Computed values

| Compound | Symmetry | Case | Functional | Ead of NH3 on a metal(loid) cation [eV] |
|---|---|---|---|---|
| AlVO4 (aluminum orthovanadate) | P3_121, #152 | (01-12) surface, on: cation | r2SCAN+U | -2.65 |
| copper vanadium oxide CuV3O9 | C2/c, #15 | (100) surface | r²SCAN | -1.76 |
| YCrTeO6 | P-31c, #163 | (10-12) surface, on: cation | r²SCAN | -1.46 |
| CaMn(BO3)2 | R-3, #148 | (10-14) surface, on: cation | r²SCAN | -1.62 |
| chromium iridium tungsten oxide CrIrWO6 | P4_2nm, #102 | (110) surface, on: cation | r2SCAN+U | -2.33 |
| Co2O3 | I41/amd | (001) surface | r2SCAN+U | -1.23 |
| lithium nickel iridium oxide LiNi16IrO18 | P-31m, #162 | (11-24) surface, on: cation | r2SCAN+U | -1.95 |
| Bi4Ti3O12 (BIT) | Cc, #9 | (711) surface | r²SCAN | -1.29 |
| lutetium rhodium oxide LuRhO3 | R-3, #148 | (01-12) surface, on: cation | r²SCAN | -1.62 |
| Ti2O3 (titanium sesquioxide) | Immm, #71 | (130) surface, on: cation | r2SCAN+U | -1.06 |
| gallium rhodium oxide Ga3RhO6 | R-3, #148 | (0001) surface | r²SCAN | -0.95 |